A surface Ru atom (bonded to 3 H and 9 Ru, and to Ga of the adsorbate; 0.1 Å above the adsorbate-free surface's top heavy atom) beside intact adsorbed GaCl3 on Ru(0001), with a full layer of H in fcc hollows (coverage 0.99 per nm²) was studied in r2SCAN+rVV10, where its interatomic distance between bonded Ru and H atoms equals 1.77 angstrom, its min. Ru-Ru bond distance equals 2.69 angstrom, its largest bond length d(Ru–Ru) equals 2.72 angstrom and its substrate–adsorbate bond distance d(Ru–Ga) equals 2.74 angstrom.
A surface Ru atom (bonded to H, 6 Al and 4 Ru; level with the adsorbate-free surface's top heavy atom) beside intact adsorbed (2,4-dimethylpentadienyl)(ethylcyclopentadienyl)ruthenium on bare RuAl(110) surface (adsorbed at an areal density of 1.00/nm²) was studied in r2SCAN+rVV10 (remark: partly dissociated, with a bond stretched by over 18%), where its interatomic distance between bonded Ru and H atoms equals 2.07 angstrom, its length of the shortest ruthenium–aluminum bond equals 2.50 angstrom, its max. Ru-Al bond distance equals 2.61 angstrom, its min. Ru-Ru bond distance equals 2.94 angstrom and its largest bond length d(Ru–Ru) equals 3.01 angstrom.